DFT results

[r2SCAN+rVV10] substrate-free Hf0.5Zr0.5O2 film 6 cation layers thick, cut parallel to the (010) plane of the antipolar Pbca crystal, indexed on a 10.0 × 5.2 × 5.1 Å cell, Hf and Zr in alternate planes, at +3% biaxial strain, bare (remark: not checked against measurements; it may have no barrier to the lower form; only metastable; the k-mesh can miss a band edge): electron affinity (from the bulk band edge, face with the higher vacuum level) = 4.52 eV, electron affinity (from the bulk band edge, face with the lower vacuum level) = 4.11 eV
[r2SCAN+rVV10] unsupported (110) nanosheet comprising 8 cationic layers of orthorhombic Pca21-HfO2, polar axis c, with 3 × (O replaced by 2 F) on each face per 36 Å² cell (remark: not checked against measurements; it may have no barrier to the lower form; only metastable; the k-mesh can miss a band edge): electron affinity (from the bulk band edge, mean of both faces) = 4.95 eV
[r2SCAN+rVV10] free-standing (010) slab of monoclinic (P21/c) ZrO2 with 6 cation layers, with 2 × (O replaced by NH) on each face per 27 Å² cell (remark: not checked against measurements; sensitive to the arrangement of H; the k-mesh can miss a band edge): electron affinity (from the bulk band edge, mean of both faces) = 1.80 eV
[one-shot HSE06 on r2SCAN+rVV10 orbitals and geometries] freestanding (001)-oriented film of TiO2 in the α-PbO2 structure (Pbcn, 4 cation layers thick), indexed on a 4.5 × 5.5 × 4.9 Å cell, bare (remark: not checked against measurements; one-shot gaps come out too wide in this compound; the k-mesh can miss a band edge): electron affinity (mean of both faces) = 3.46 eV, theoretical band gap (counting any surface states) = 4.54 eV